a shorted capacitor of polar (Pca21) ZrO2 (001) between W(110) electrodes, 8 cation planes thick, bcc W strained to fit the film, abrupt single-domain model, polarization counted from cubic fluorite, with 1 O added for each outermost cation at its top interface, polarized toward the top interface, at the interface that the polarization points toward / r²SCAN+rVV10 (remark: not checked against measurements) / N<sub>contacts</sub>/A for O(film)–W(electrode) 28.8 per nm² / shortest O(film)–W(electrode) distance 2.03 angstrom / average O(film)–W(electrode) contact distance 2.16 angstrom / N<sub>contacts</sub>/A for Zr(film)–W(electrode) 30.0 per nm² / shortest Zr(film)–W(electrode) distance 2.98 angstrom / average Zr(film)–W(electrode) contact distance 3.45 angstrom